Calculated properties

We ran DFT (PBEsol) on Fe substituting for Ni (site 2 of 2) in TiNi6Zn (space group P4/mmm) (1 in 24) and found that its ΔE_sub is 0.44 eV.
We ran rev-vdW-DF2 on the Bi_Te defect (next to 1 In and 2 Sc) in monoclinic ScInTe3 (space group Cc) (1/18 substitution) and found that its ΔE_sub is 1.60 eV.
We ran DFT (PBEsol) on Er substituting for In in delafossite CuInO2 (space group R-3m) (1 in 7) (remark: doubtful: the run may have ended in a false, metastable or unconverged electronic or spin state) and found that its ΔE_sub is -4.02 eV.
We ran r2SCAN meta-GGA on the Bi_Se defect (site 1 of 2) in triclinic Pb7S2Se3Te2 (space group P-1) (1/6 substitution) and found that its ΔE_sub is 2.24 eV.
We ran r2SCAN+D3(BJ)-ATM on the Si_P defect in orthorhombic BeGePAs (space group I2_12_12_1) (1/16 substitution) (remark: doubtful) and found that its ΔE_sub is 1.78 eV.
We ran DFT (PBEsol) on the Na_Cu defect in hexagonal delafossite ScCuO2 (1/8 substitution) and found that its ΔE_sub is -1.23 eV.
We ran WC on the Ba_Ca defect in hexagonal SrCaPd4Sn2 (space group P-6m2) (1/4 substitution) (remark: doubtful: it includes the strain energy of another functional's geometry) and found that its ΔE_sub is 0.63 eV.
When the N_Te defect in monoclinic Cu2AlTeSe2 (space group Cm) (1/6 substitution) is calculated with r2SCAN meta-GGA, the ΔE_sub is 1.19 eV.
We ran HSE06 hybrid DFT on the Zn_Ga defect in trigonal Ni3Ga2Al (space group P-3m1) (1/12 substitution) and found that its ΔE_sub is 0.33 eV.
When the H_O defect in ceria (CeO2) (1/32 substitution) is calculated with MS-PBEl (remark: doubtful: it includes the strain energy of another functional's geometry), the ΔE_sub is 3.24 eV.
We ran rev-vdW-DF2 on the Sr_In defect in β-indium monoselenide (space group P6_3/mmc) (1/16 substitution) and found that its ΔE_sub is -0.64 eV.
When the Zn_Ga defect in a sheet of BiSb2GaSe6 (1/4 substitution) is calculated with DFT (PBEsol), the ΔE_sub is 0.25 eV.
We ran optPBE-vdW on the Sb_Cu defect in T′-phase lanthanum cuprate (1/5 substitution) (remark: doubtful: it includes the strain energy of another functional's geometry) and found that its ΔE_sub is -0.59 eV.
We ran DFT-LDA on the Mg_In defect (site 3 of 3) in triclinic In3Ga5P2As6 (space group P1) (1/6 substitution) (remark: doubtful: it includes the strain energy of another functional's geometry) and found that its ΔE_sub is -0.02 eV.
We ran HSE06 hybrid DFT on the Zr_Hf defect (site 2 of 2) in orthorhombic TiHf2NbO8 (space group Pmm2) (1/4 substitution) (remark: doubtful: it includes the strain energy of another functional's geometry) and found that its ΔE_sub is 0.13 eV.
When the Pb_Au defect (site 2 of 2) in monoclinic TlAu3O6 (space group C2/m) (1/9 substitution) is calculated with BLYP (remark: doubtful: it includes the strain energy of another functional's geometry), the ΔE_sub is -1.01 eV.
When Ta substituting for W (site 1 of 2) in W2Ru3Ir3 (space group P-6m2) (1 in 6) is calculated with rMS-RPBEl (remark: doubtful: it includes the strain energy of another functional's geometry), the ΔE_sub is -0.70 eV.
When the Nb_Sc defect in rhombohedral Sc2Hf2Co3 (space group R-3m) (1/8 substitution) is calculated with DFT (PBEsol), the ΔE_sub is 0.78 eV.
We ran HSE06 hybrid DFT on the Bi_In defect (site 1 of 6) in triclinic AgIn6Au5Sn3 (space group P1) (1/12 substitution) and found that its ΔE_sub is 0.57 eV.
We ran DFT-LDA on the Si_Sn defect (site 2 of 2) in triclinic SnGe5 (space group P1) (1/6 substitution) (remark: doubtful: it includes the strain energy of another functional's geometry) and found that its ΔE_sub is -0.12 eV.
When the Se_Te defect (next to 1 Ag and 2 In) in tetragonal AgIn5Te8 (space group P-42m) (1/16 substitution) is calculated with DFT-LDA (remark: doubtful: it includes the strain energy of another functional's geometry), the ΔE_sub is -0.31 eV.
We ran r2SCAN meta-GGA on the Ga_Zn defect (site 1 of 2) in tetragonal Cd2Zn3Se5 (space group I-4m2) (1/9 substitution) and found that its ΔE_sub is 1.51 eV.
We ran DFT (PBEsol) on the N_O defect in tetragonal CsRb2IrO4 (space group I-4m2) (1/16 substitution) (remark: doubtful) and found that its ΔE_sub is 3.02 eV.
We ran r2SCAN meta-GGA on the Hg_Ga defect in orthorhombic Mg2GaSbN4 (space group Pmn2_1) (1/4 substitution) and found that its ΔE_sub is 5.00 eV.
We ran r2SCAN meta-GGA on the N_O defect (next to 2 Ta) in tetragonal Ba2TaRuO6 (space group P4/mmm) (1/24 substitution) and found that its ΔE_sub is 3.66 eV.
We ran SG4 on Re substituting for Mo (next to 8 Mo and 4 Ni) in Mo6PtNi (space group P4/mmm) (1 in 24) (remark: doubtful: it includes the strain energy of another functional's geometry) and found that its ΔE_sub is -0.40 eV.
We ran mBEEF on the Ba_Ca defect in orthorhombic CaTl2O4 (space group Cmcm) (1/6 substitution) (remark: doubtful: it includes the strain energy of another functional's geometry) and found that its ΔE_sub is 0.74 eV.
We ran rVV10 on the P_S defect (site 1 of 6) in monoclinic TaW2S6 (space group Cm) (1/30 substitution) and found that its ΔE_sub is 1.81 eV.
We ran DFT-LDA on the Au_Ag defect in tetragonal AgHg2BSe4 (space group I-4) (1/4 substitution) (remark: doubtful: it includes the strain energy of another functional's geometry) and found that its ΔE_sub is 0.43 eV.
When the Si_Ge defect in tetragonal SrAuCuGe2 (space group I-4m2) (1/10 substitution) is calculated with HSE06 hybrid DFT, the ΔE_sub is 0.03 eV.
When the Cu_Ag defect in orthorhombic Y5Rh2Ag (space group Fmmm) (1/4 substitution) is calculated with r2SCAN+SOC (remark: doubtful: it includes the strain energy of another functional's geometry), the ΔE_sub is 0.50 eV.
When the Ag_Pt defect in tetragonal PtNi3CuAl3 (space group P4mm) (1/4 substitution) is calculated with r2SCAN+rVV10, the ΔE_sub is 1.38 eV.